Computed values

* Ti2TaSn (Fm-3m): DFT-r2SCAN maximum local moment m_max 0.64 μB, saturation magnetization 0.00 T, abs(P(EF)) 0.00 %, magnetic energy difference ΔE = E_other − EFM (lowest-energy other order) -7 meV per magnetic atom
* Cd31TiSe32 (Pm-3m): DFT-r2SCAN maximum local moment m_max 0.88 μB, saturation magnetization 0.00 T, abs(P(EF)) 0.00 %, magnetic energy difference ΔE = E_other − EFM (lowest-energy other order) -10 meV per magnetic atom
* Ni3Cu2Al (P4mm): DFT-r2SCAN (remark: the magnetic order is undecided) maximum local moment m_max 0.47 μB, saturation magnetization 0.00 T, abs(P(EF)) 0.00 %, magnetic energy difference ΔE = E_other − EFM (lowest-energy other order) -1 meV per magnetic atom
* NiCrTe4 (C2/m): r2SCAN+rVV10 maximum local moment m_max 2.94 μB, saturation magnetization 0.00 T, abs(P(EF)) 0.00 %, magnetic energy difference ΔE = E_other − EFM (lowest-energy other order) -31 meV per magnetic atom
* Ba4Cu (Cmce): r2SCAN+rVV10 maximum local moment m_max 0.07 μB, saturation magnetization 0.02 T, abs(P(EF)) 23 %
* 1144-type CsSrFe4As4: DFT-r2SCAN maximum local moment m_max 2.91 μB, saturation magnetization 0.00 T, abs(P(EF)) 0.00 %, magnetic energy difference ΔE = E_other − EFM (lowest-energy other order) -242 meV per magnetic atom
* ScVSi (P4/nmm): r2SCAN+rVV10 (remark: the magnetic order is undecided) maximum local moment m_max 0.22 μB, saturation magnetization 0.14 T, abs(P(EF)) 27 %, magnetic energy difference ΔE = E_other − EFM (lowest-energy other order) 3 meV per magnetic atom
* Cd31Be8RhTe40 (P1): r2SCAN+rVV10 maximum local moment m_max 1.51 μB, saturation magnetization 0.00 T, magnetic energy difference ΔE = E_other − EFM (lowest-energy other order) -3 meV per magnetic atom
* NiAl31Bi16Sb16 (C2): r2SCAN+rVV10 maximum local moment m_max 1.09 μB, saturation magnetization 0.00 T, magnetic energy difference ΔE = E_other − EFM (lowest-energy other order) -39 meV per magnetic atom
* Fe3CoB4 (Pm): DFT-r2SCAN maximum local moment m_max 2.12 μB, saturation magnetization 0.00 T, abs(P(EF)) 0.00 %, magnetic energy difference ΔE = E_other − EFM (lowest-energy other order) -44 meV per magnetic atom
* CuMg7In8F40 (P-1): DFT-r2SCAN (remark: the magnetic order is undecided) maximum local moment m_max 0.80 μB, saturation magnetization 0.02 T, magnetic energy difference ΔE = E_other − EFM (lowest-energy other order) 0.0 meV per magnetic atom
* Cs5P2I2 (Cmce): r2SCAN+rVV10 (remark: the magnetic order is undecided) maximum local moment m_max 0.14 μB, saturation magnetization 0.03 T
* Ca6MnN5 (P63/mcm): DFT-r2SCAN maximum local moment m_max 1.63 μB, saturation magnetization 0.00 T, magnetic energy difference ΔE = E_other − EFM (lowest-energy other order) -4 meV per magnetic atom
* Fe4Al (I4/m): DFT-r2SCAN maximum local moment m_max 2.69 μB, saturation magnetization 1.95 T, abs(P(EF)) 49 %, magnetic energy difference ΔE = E_other − EFM (lowest-energy other order) 177 meV per magnetic atom
* NbV (Pm-3m): DFT-r2SCAN maximum local moment m_max 1.25 μB, saturation magnetization 0.00 T, abs(P(EF)) 0.00 %, magnetic energy difference ΔE = E_other − EFM (lowest-energy other order) -29 meV per magnetic atom
* PrMgGe (P4/nmm): DFT-r2SCAN (remark: 4f moments left out) maximum local moment m_max 0.30 μB, saturation magnetization 0.13 T, abs(P(EF)) 15 %, magnetic energy difference ΔE = E_other − EFM (lowest-energy other order) 21 meV per magnetic atom
* MnCo2Ga4 (P4/mmm): DFT-r2SCAN (remark: the magnetic order is undecided) maximum local moment m_max 3.10 μB, saturation magnetization 0.00 T, abs(P(EF)) 0.00 %, magnetic energy difference ΔE = E_other − EFM (lowest-energy other order) -2 meV per magnetic atom
* CaV3O8 (P21/m): r2SCANh (remark: the magnetic order is undecided) maximum local moment m_max 0.42 μB, saturation magnetization 0.08 T, magnetic energy difference ΔE = E_other − EFM (lowest-energy other order) 0.0 meV per magnetic atom
* Ti2VO5 (Cc): r2SCANh maximum local moment m_max 1.90 μB, saturation magnetization 0.00 T, magnetic energy difference ΔE = E_other − EFM (lowest-energy other order) -30 meV per magnetic atom
* La16CoCu15Sb32 (I-42m): r2SCAN+rVV10 (remark: the magnetic order is undecided) maximum local moment m_max 1.88 μB, saturation magnetization 0.00 T, abs(P(EF)) 0.00 %, magnetic energy difference ΔE = E_other − EFM (lowest-energy other order) -2 meV per magnetic atom
* WTe4Cl6 (C2/c): r2SCAN+rVV10 (remark: the magnetic order is undecided) maximum local moment m_max 0.56 μB, saturation magnetization 0.00 T, magnetic energy difference ΔE = E_other − EFM (lowest-energy other order) 0.0 meV per magnetic atom
* SnVO4 (Cmmm): r2SCAN+U maximum local moment m_max 0.83 μB, saturation magnetization 0.18 T, magnetic energy difference ΔE = E_other − EFM (lowest-energy other order) 1 meV per magnetic atom
* SrMn4O8 (C2/m): DFT-r2SCAN maximum local moment m_max 3.22 μB, saturation magnetization 0.00 T, magnetic energy difference ΔE = E_other − EFM (lowest-energy other order) -16 meV per magnetic atom
* Ga7Rh8TiF48 (R-3): r2SCAN0 (remark: the magnetic order is undecided) maximum local moment m_max 0.71 μB, saturation magnetization 0.02 T